First-principles data

With PBEsol, we obtain for Hf6 In1 Pb1 Zn4 [I4/mmm] (biaxially strained by +3% in the (001) plane) a density of states within about 0.4 eV of the Fermi energy of 0.761 states/eV per atom and an avg. in-plane stress (+ = tension) of 3.399 GPa. With LDA, we obtain for Mo4 Re1 S6 Te4 [R3m] a density of states within about 0.4 eV of the Fermi energy of 0.281 states/eV per atom. With HSE06, we obtain for In3AsSb2 [P-3m1] (+1.6% uniaxial strain along [0001], other dimensions held) a density of states within about 0.4 eV of the Fermi energy of 0.435 states/eV per atom. Calculations on ordered HfS1.5Se0.25Te0.25 [P3m1] with HSE06 yield a density of states within about 0.4 eV of the Fermi energy of 0.159 states/eV per atom. With HSE12, we obtain for Hf1 S1 Se2 Ta1 Te1 [Pm] (biaxially strained by +2.4% in the (001) plane) a density of states within about 0.4 eV of the Fermi energy of 0.357 states/eV per atom. Calculations on Al1 Ga4 Ir1 [I4/mcm] with PBEsol yield a density of states within about 0.4 eV of the Fermi energy of 0.372 states/eV per atom, an isotropic shear modulus μ (Hill approximation) of 33.37 GPa, a Hill-averaged Young's modulus of 90.95 GPa, an elastic modulus C11 of 163.1 GPa, an elastic modulus C12 of 59.88 GPa and an elastic modulus C13 of 84.43 GPa. Calculations on Ti8C2N3 [C2/m] (at 6 GPa) with LAK yield a density of states within about 0.4 eV of the Fermi energy of 0.485 states/eV per atom. With PBEsol, we obtain for SrCa5Pt3Li3 [Cm] (remark: doubtful: the average over energy may be far from the value at the Fermi level itself, and can even change the other way) a density of states within about 0.4 eV of the Fermi energy of 0.543 states/eV per atom. With rVV10, we obtain for C10Br22 [P-1] a density of states within about 0.4 eV of the Fermi energy of 0.146 states/eV per atom. With HSE06, we obtain for As1 Na1 Rh1 [P213] a density of states within about 0.4 eV of the Fermi energy of 0.471 states/eV per atom. With HSE06, we obtain for Fe1 Ga1 Ir2 Pd1 Ti2 Zn1 [I212121] (uniaxial strain ∥ [100]: -2.4%) a density of states within about 0.4 eV of the Fermi energy of 0.305 states/eV per atom, a spin polarisation of the electronic states near the Fermi level of 15.18 % and a largest atomic spin magnetic moment of 2.596 μ_B. With r2SCAN-L, we obtain for D024 TiPt3 [P63/mmc] (+1% biaxial strain in the (0001) plane) (remark: doubtful: the average over energy may be far from the value at the Fermi level itself, and can even change the other way) a density of states within about 0.4 eV of the Fermi energy of 0.585 states/eV per atom.